Computed values

rhombohedral Cr4SnSe8 (R-3m, No. 166), neutral Se-site vacancy (V_Se) (site 2 of 2), 26-atom supercell / DFT-LDA / net spin magnetisation per cell 22.16 μB / maximum local spin moment 3.379 μB
monoclinic Pt2Co5Al7 (P2/m, No. 10) / DFT (PBEsol) / density of states N(E) averaged over approximately EF ± 0.4 eV 0.461 states/eV per atom / spin polarization around the Fermi energy 20.63 % / maximum local spin moment 0.611 μB
ZrTeS4 (Pmn21) / HSE06+D3(BJ) / theoretical largest energy gap near the Fermi level 1.701 eV / theoretical HOMO-LUMO energy gap ΔEHL 1.701 eV
(110)-oriented tetragonal Sc4HfPd5 surface (P4/mmm, No. 123), t_film = 9.2 Å / hybrid DFT (HSE06) / theoretical electronic band gap 0.00 eV
trigonal AsP (P3m1, No. 156), two-dimensional structure, 2-layer stack / HSE06+D3(BJ) (remark: doubtful) / electron affinity 4.53 eV
MoRu3Si2 (P4/mmm), (110) surface, 8.1 Å film / DFT (r2SCAN) / ⟨dNN⟩ 2.478 Å / z_max − z_min of the slab's atomic positions 6.290 Å / min. internuclear distance 2.416 Å
monoclinic HfNbSe3Te (Pm, No. 6) / hybrid DFT (HSE06) / density of states N(E) averaged over approximately EF ± 0.4 eV 0.399 states/eV per atom
(11-20)-oriented rhombohedral CuFeSb surface (R3m, No. 160), t_film = 8.1 Å / DFT (PBEsol) / surface energy per unit area 1.24 J m⁻²
(100)-oriented orthorhombic La2Cu2Ga surface (Immm, No. 71), t_film = 4.3 Å / DFT (PBEsol) / surface energy per unit area 1.13 J m⁻²
ScInCrF6 (C2), neutral F vacancy (site 3 of 3), 27-atom cell / DFT (PBEsol) / theoretical largest energy gap near the Fermi level 1.104 eV / theoretical HOMO-LUMO energy gap ΔEHL 1.104 eV
tetragonal Mg4IrZn (I4/mcm, No. 140), Cu on the Ir site (Cu_Ir), 1/8 substitution / MACE-MPA-0 (machine-learned potential) / substitutional energy 1.16 eV
Hf2Ta4C5 (C2/m), B substituting for C (next to 6 Hf), 1 in 15 / PET-OMAD-S (machine-learned potential) / substitutional energy 0.66 eV
tetragonal Sr2MgRhO6 (I4/m, No. 87) / DFT (r2SCAN) (remark: not the ground state) / density of states N(E) averaged over approximately EF ± 0.2 eV 0.139 states/eV per atom / spin polarization around the Fermi energy -61.96 % / maximum local spin moment 1.345 μB
orthorhombic Pb3Ti2SnO9 (Pmm2, No. 25), Cl on the O site (Cl_O) (site 6 of 6), 1/18 substitution / hybrid DFT (HSE06) / theoretical largest energy gap near the Fermi level 2.008 eV / theoretical HOMO-LUMO energy gap ΔEHL 0.000 eV
trigonal TaFeTe2 (P3m1, No. 156) / PBEsol+SOC / net spin moment 0.19 μB/atom
tetragonal In4SiCS2 (I-42m, No. 121) / DFT (r2SCAN) / formation energy per atom -0.13 eV/atom
tetragonal Sr2MgS2I2 (I4/mmm, No. 139) / hybrid DFT (HSE06) / bulk modulus B0 36 GPa
monoclinic Zn6S5Se (Pm, No. 6), neutral S-site vacancy (V_S) (site 5 of 5), 24-atom supercell / DFT (r2SCAN) / average outward displacement of the defect's nearest neighbors -0.187 Å / max. displacement of host atoms 0.627 Å
(010)-oriented orthorhombic WMoGe4 surface (Cmmm, No. 65), t_film = 8.2 Å / DFT-LDA (remark: doubtful: it includes the strain energy of another functional's geometry) / surface energy per unit area 1.84 J m⁻²
Ca2MnWO6 (P21/c), neutral W-on-Mn antisite, 40-atom cell / hybrid DFT (HSE06) (remark: not the ground state) / theoretical largest energy gap near the Fermi level 0.810 eV / theoretical HOMO-LUMO energy gap ΔEHL 0.000 eV / net spin magnetisation per cell 17 μB / maximum local spin moment 4.350 μB
monoclinic Pb3Se2Te (P2/m, No. 10), neutral Pb-site vacancy (V_Pb) (site 4 of 4), 24-atom supercell, elemental reference states / PET-MAD-S 1.6 (machine-learned potential) / formation energy 1.47 eV
triclinic InGa6Sb7 (P1, No. 1), neutral Ga-site vacancy (V_Ga) (site 4 of 6), 28-atom supercell, elemental reference states / DFT (PBEsol) / formation energy 1.96 eV
NbMoSe4, neutral Mo-site vacancy (V_Mo) in a sheet, 36-atom supercell, elemental reference states / DFT (r2SCAN) / formation energy 4.69 eV
orthorhombic Fe2AgS3 (Cmce, No. 64) / hybrid DFT (HSE06) / formation energy per atom 0.16 eV/atom
hexagonal Ti5Ru (P63/mmc, No. 194) / r²SCAN+SOC / density of states N(E) averaged over approximately EF ± 0.4 eV 1.323 states/eV per atom
ZrIrGe (Pnma) / hybrid DFT (HSE06) / mean atomic volume 16.6 Å³ per atom
orthorhombic Ir4Co6NiPtAl4 (Fmmm, No. 69) / hybrid DFT (HSE06) / net spin moment 0.86 μB/atom
orthorhombic Zn2AlNO2 (Cmc21, No. 36), Pb on the Al site (Pb_Al), 1/6 substitution / r²SCAN+rVV10 / net spin magnetisation per cell 0.926 μB / maximum local spin moment 0.203 μB
SrZrO3 (Pnma), Ta substituting for Zr, 1 in 8 / optB88-vdW (remark: doubtful) / net spin magnetisation per cell 0.007 μB / maximum local spin moment 0.002 μB
rhombohedral Ti2Ni2Zn3 (R-3m, No. 166) / MACE-MPA-0 (machine-learned potential) / elastic constant C44 22.17 GPa / Poisson's ratio (Voigt–Reuss–Hill average) 0.385 / polycrystalline longitudinal elastic wave velocity vl 4.727 km/s / transverse elastic wave velocity in the polycrystal 2.047 km/s / Debye temperature (elastic) 284.2 K
(10-10)-oriented rhombohedral BaPd2Au surface (R-3m, No. 166), t_film = 5.3 Å / DFT (r2SCAN) / ⟨dNN⟩ 2.795 Å / z_max − z_min of the slab's atomic positions 4.381 Å / min. internuclear distance 2.697 Å
tetragonal NbVGe2Sb2 (P4mm, No. 99), Ti on the Nb site (Ti_Nb), 1/4 substitution / DFT (r2SCAN) / density of states N(E) averaged over approximately EF ± 0.4 eV 0.314 states/eV per atom